Simulation summary

Calculations on tetragonal Sb$_2$O$_2$Se (I4/mmm, tetragonal) with r2SCAN meta-GGA yield a valence-band hole effective mass within the ab plane of 0.38 m0 and a hole mass parallel to the c-axis of 16 m0. Calculations on monoclinic Ag$_2$CrO$_2$(PO$_4$) (C2/m, monoclinic) with r2SCAN+U yield a b-axis hole mass m$_h$,b of 1.7 m0, a m$_h$ at 9° to the (100) plane normal of 3.7 m0 and a hole effective mass m$_h$* at 9° from [001] of 5.1 m0. With r2SCAN+rVV10, we obtain for orthorhombic francium silver plutonium selenide FrAgPuSe$_3$ (Cmcm, orthorhombic) a hole mass parallel to the c-axis of 0.74 m0 and a m*$_h$,a of 4.1 m0. Calculations on orthorhombic Ca$_3$O$_2$(SO$_4$) (Cmc2$_1$, orthorhombic) with r2SCAN meta-GGA yield a hole mass parallel to the c-axis of 0.71 m0. With r2SCAN+U, we obtain for monoclinic barium cerium oxide Ba$_3$Ce$_2$O$_6$ (C2/m, monoclinic) a b-axis hole mass m$_h$,b of 7.6 m0, a hole mass parallel to the c-axis of 8.2 m0 and a m$_h$* normal to the bc plane of 35 m0. Calculations on monoclinic TbErNCl$_3$ (C2/m, monoclinic) with r2SCAN+rVV10 yield a b-axis hole mass m$_h$,b of 0.78 m0. Calculations on NaMnCrF6 (P321) with r2SCAN+U yield a hole mass parallel to the c-axis of 7.7 m0. Calculations on monoclinic niobium vanadium oxide NbVO$_4$ (P2$_1$/c, monoclinic) with r2SCAN+U yield a hole effective mass m$_h$* at 7° from [001] of 13 m0, a b-axis hole mass m$_h$,b of 15 m0 and a m$_h$ at 7° to the (100) plane normal of 22 m0.